Computed values

1. monoclinic hafnium oxide (P2_1/c), Y–F complex (Y_{Hf}–F_{O}), O site (3 × Hf, 2.04–2.14 Å), q = 0: DFT (r2SCAN) O Bader charge (one atom, 2.2 Å from the defect center) -1.36 e, mean QTAIM charge q(O) of 2 atoms 2.3 Å from the centre of the defect -1.31 e, O Bader charge (one atom, 2.7 Å from the defect center) -1.37 e, Hf Bader charge (one atom, 2.8 Å from the defect center) 2.65 e, O Bader charge (one atom, 2.9 Å from the defect center) -1.36 e, Hf Bader charge (one atom, 3.1 Å from the defect center) 2.65 e
2. phosphorus-substituted GaN in the wurtzite structure at an anion-site concentration of 2.08%, unstressed, Ga48PN47 simulation cell, collective (uniform) polarization switching through a layered hexagonal intermediate structure: DFT (PBEsol) (remark: not checked against measurements) polarization reversal barrier 469.9 meV per formula unit, energy of the polarization-reversed state with respect to the starting state, for a fixed dopant arrangement 0.0 meV per formula unit, P_s along c (ΔP/2) 132.7 μC/cm²
3. ZrSiO4 (I41/amd), Al on Si's site next to F on O's site, charge -1, spin 1/2, about Cs symmetry, nucleus: O with 1 Si at 1.61 Å and 2 Zr at 2.19 to 2.21 Å, 2.21 Å from the atom with the most spin, mean of 2 alike: DD-PBE0 on HSE06 geometries ¹⁷O hyperfine coupling (A_xx + A_yy + A_zz)/3 5.78 MHz, electron–nuclear dipolar coupling constant T for ¹⁷O (A∥ = A_iso + 2T) -1.94 MHz, Voronoi spin population of the atom 0.042 electrons
4. reactant complex of the gas-phase reaction Mo(cyclo[CH2CHCHCHCHCHCH])(CO)2 + Si(OH)(OSiH3)3 → MoH(OSi(OSiH3)3)(cyclo[CH2CHCHCHCHCHCH])(CO)2, singlet; second reactant: a molecular model of a lone silanol; surface modeled: silica: ωB97M-V//ωB97X-D3(BJ) (remark: not checked against measurements) ΔH_298 with respect to the isolated reactants -131.7 kJ/mol
5. Ti3AlC(001)–amorphous HfO2–Ti3AlC(001) junction, N on O's site (1.6 Å into the amorphous HfO2 from the electrode's outer plane; nearest its centre are N at 0.0 Å, Al at 1.8 Å and Hf at 2.0 Å) in a stack: PBEsol on r²SCAN geometries (remark: atoms' shifts narrowly missed their lab check; one small model of the interface; the stack's own moments are left out) initial-state contribution to the defect-induced Al 2p binding-energy shift of an atom 1.8 Å from the defect's center -0.41 eV, initial-state contribution to the defect-induced Hf 4f binding-energy shift of an atom 2.0 Å from the defect's center -0.52 eV, initial-state contribution to the defect-induced Hf 4f binding-energy shift of an atom 2.1 Å from the defect's center -0.44 eV, initial-state contribution to the defect-induced Ti 2p binding-energy shift of an atom 2.4 Å from the defect's center 0.21 eV, initial-state contribution to the defect-induced O 1s binding-energy shift of an atom 2.6 Å from the defect's center -0.06 eV, initial-state contribution to the defect-induced O 1s binding-energy shift of an atom 2.7 Å from the defect's center -0.08 eV
6. silicon-I, Pt–Al complex (Pt_{Si}–Al_{Si}), most stable configuration of each charge state: DD-r²SCAN ε(+/0) − E_v 0.34 eV, pressure coefficient of the energy separation from the VBM up to the (+1/0) level -2 meV/GPa, pressure coefficient of the (+1/0) transition level relative to the conduction band, as depth below the CBM -15 meV/GPa
7. H_i in the interfacial region of GeO2 on Ge(111), on the a-GeO2 side, 1.5 Å from interface 1, bonds to O: 1 at charge +1, 1 at charge -1: hybrid DFT (HSE06) (remark: one site in one model; the H stays a proton, with its electrons on the stack's own atoms; this method missed its lab check) 73Ge isotropic hyperfine interaction at the main spin-bearing atom, charge state 0 -225.3 MHz
8. gaseous SiPh, name: phenylsilicon: binary-encounter-Bethe (BEB) theory on G0W0 levels//ωB97X-D3(BJ) (remark: not checked against measurements) k_iz (Maxwellian, T_e = 2 eV) 1.3e-15 m³/s, k_iz (Maxwellian, T_e = 3 eV) 7.2e-15 m³/s, k_iz (Maxwellian, T_e = 5 eV) 3.5e-14 m³/s, k_iz (Maxwellian, T_e = 10 eV) 1.5e-13 m³/s